Calculated properties

a-In-Zn-O (cation ratio In:Zn = 1:2), In atom (bonded to 5 O; 2.45 Å from the defect) at an O vacancy holding one H (charge -1; as H on metal; the missing O was bonded to 3 In and 1 Zn; nearest metals In at 2.2 Å, In at 2.2 Å, Zn at 2.3 Å, In at 2.3 Å and In at 3.1 Å) by LAK on r2SCAN geometries (remark: such values missed their lab check, which had only other elements; a learned potential made the glass; it may ionize in a larger cell; metals trap two of the electrons, and in HSE06 such forms are almost never as stable as charge +1) -> C_Q(¹¹⁵In) 201 MHz
alpha-Al2O3 in R-3c, Ga on Al's site next to interstitial Cu, charge +2, spin 1/2, about C1 symmetry, nucleus: O with 4 Al at 1.90 to 2.10 Å and 1 Cu at 2.00 Å, 2.0 Å from the atom with the most spin by DD-PBE0 on HSE06 geometries -> ¹⁷O A_iso -17.7 MHz, anisotropic part b of the ¹⁷O hyperfine interaction (A∥ = a_iso + 2b) -7.96 MHz, ¹⁷O quadrupole coupling constant 1.94 MHz, net spin within the atom's Voronoi cell 0.036 electrons